Computed values

Compound & Symmetry & Case & Functional & Remark & Result & measured \\
\hline
ordered PbZr0.5Ti0.5O3 & Cm, monoclinic & - & BLYP & - & hole conductivity effective mass (directional harmonic mean) 0.625 mₑ & - \\
ordered Sn0.125Si0.875 & P-43m, cubic & - & PBE & doubtful: the gap is so narrow that the bands may be inverted & hole conductivity effective mass (directional harmonic mean) 0.207 mₑ & - \\
Sr2NiMoO6 & I4/m & +2% uniaxial strain along [100] & r2SCAN & doubtful & hole conductivity effective mass (directional harmonic mean) 0.681 mₑ & - \\
KBe2BO3H2 & R32, rhombohedral & - & LDA & - & hole conductivity effective mass (directional harmonic mean) 2.041 mₑ & - \\
MgSn3O4 & P4mm, tetragonal & - & r2SCAN+rVV10 & - & hole conductivity effective mass (directional harmonic mean) 0.940 mₑ & - \\
Cd4S2SeTe & Pm & - & r2SCAN & - & hole conductivity effective mass (directional harmonic mean) 0.293 mₑ & - \\
ordered CdSn0.5Si0.5O3 & R3, rhombohedral & - & PBEsol & doubtful & hole conductivity effective mass (directional harmonic mean) 2.540 mₑ & - \\
SrAl2HfO6 & P4/mmm, tetragonal & - & PBE & - & hole conductivity effective mass (directional harmonic mean) 0.844 mₑ; modulus of rigidity (Hill average) 131.3 GPa; VRH Young's modulus 321.4 GPa; elastic modulus C11 345.8 GPa; elastic modulus C12 139.8 GPa & - \\
GeSb2O6 & P-31m, trigonal & - & LDA & - & hole conductivity effective mass (directional harmonic mean) 0.636 mₑ; modulus of rigidity (Hill average) 49.09 GPa; VRH Young's modulus 128.8 GPa; elastic modulus C11 249.4 GPa; elastic modulus C12 133.2 GPa & - \\
In3Ga2AlN6 & P3m1, trigonal & - & PBEsol & doubtful: the gap is so narrow that the bands may be inverted & hole conductivity effective mass (directional harmonic mean) 0.195 mₑ & - \\
ordered Zr0.25Ti0.75O2 & C222, orthorhombic & +0.5% uniaxial strain along [010] & PBE & doubtful & hole conductivity effective mass (directional harmonic mean) 2.694 mₑ & - \\
PdBrCl & Cc, monoclinic & - & rev-vdW-DF2 & - & hole conductivity effective mass (directional harmonic mean) 1.808 mₑ & - \\
Mg3Al2N4 & C2/c, monoclinic & +2.4% uniaxial strain along [100], other dimensions held & revTPSS & - & hole conductivity effective mass (directional harmonic mean) 1.647 mₑ & - \\
Ga4Al2SbPAs4 & C2 & +1% biaxial strain in the (001) plane & LDA & - & hole conductivity effective mass (directional harmonic mean) 0.090 mₑ & - \\
cubic BaTiO3 & Pm-3m, cubic & - & PBEsol+U & doubtful & hole conductivity effective mass (directional harmonic mean) 1.054 mₑ & - \\
BiScO3 & R3c, rhombohedral & -0.5% biaxial strain in the (0001) plane & PBE & doubtful & hole conductivity effective mass (directional harmonic mean) 2.304 mₑ & - \\
SnZn3Zr4O12 & Im-3, cubic & - & mBJ & - & hole conductivity effective mass (directional harmonic mean) 3.528 mₑ & - \\
ordered Cd0.6Hg0.2Zn0.2Te & Cm, monoclinic & - & PBEsol & - & hole conductivity effective mass (directional harmonic mean) 0.093 mₑ; modulus of rigidity (Hill average) 15.62 GPa; VRH Young's modulus 41.79 GPa; Hill-averaged Poisson ratio 0.338; polycrystalline longitudinal elastic wave velocity v_l 3.187 km s⁻¹ & - \\
BaPbHfZrO6 & Pmmm, orthorhombic & - & rSCAN & doubtful & hole conductivity effective mass (directional harmonic mean) 1.634 mₑ & - \\
Y2C2N4O & C2/c & - & mBJ & doubtful & hole conductivity effective mass (directional harmonic mean) 1.748 mₑ & - \\
ordered CsTlBr1.5Cl1.5 & Fmm2, orthorhombic & - & PBEsol & - & hole conductivity effective mass (directional harmonic mean) 0.491 mₑ & - \\
NaBiO2 & R-3m, rhombohedral & - & LDA & - & hole conductivity effective mass (directional harmonic mean) 2.494 mₑ & - \\
ZrPCl & P3m1, trigonal & - & LDA & doubtful & hole conductivity effective mass (directional harmonic mean) 1.209 mₑ & - \\
B2AlAsSb2 & P3m1, trigonal & - & LDA & - & hole conductivity effective mass (directional harmonic mean) 0.241 mₑ & - \\
4H-SiC & - & -1.5% biaxial strain in the (10-10) plane & PBEsol & - & hole conductivity effective mass (directional harmonic mean) 0.592 mₑ; mean in-plane normal stress in the tension-positive convention -8.625 GPa & unstrained SiC (4H, P63mc): hole mass 1 m_e (300 K) \\
Hf2ZrSnO8 & Amm2, orthorhombic & - & PBE & doubtful & hole conductivity effective mass (directional harmonic mean) 1.562 mₑ & - \\
InAlO3 & R3m, rhombohedral & - & PBEsol & - & hole conductivity effective mass (directional harmonic mean) 4.322 mₑ & - \\
NaLaHf2O6 & Amm2, orthorhombic & - & LAK & - & hole conductivity effective mass (directional harmonic mean) 1.473 mₑ & - \\
ordered MoS1.75Se0.25 & P3m1, trigonal & -0.5% biaxial strain in the (0001) plane & PBE+D3(BJ) & - & hole conductivity effective mass (directional harmonic mean) 1.008 mₑ; strain energy 0.882 meV/atom; mean in-plane normal stress in the tension-positive convention -1.395 GPa & - \\
PbMgSSe & P-6m2 & - & PBE & - & hole conductivity effective mass (directional harmonic mean) 0.550 mₑ & - \\
ordered Sc0.5Ga0.125Al0.375N & Pm, monoclinic & +2% uniaxial strain along [100], other dimensions held & PBEsol & - & hole conductivity effective mass (directional harmonic mean) 0.315 mₑ; strain energy 5.346 meV/atom; longitudinal stress in uniaxial tension (+) or compression (−) 8.654 GPa & - \\
Sc3C2I & P-3m1, trigonal & - & r2SCAN & - & hole conductivity effective mass (directional harmonic mean) 0.396 mₑ & - \\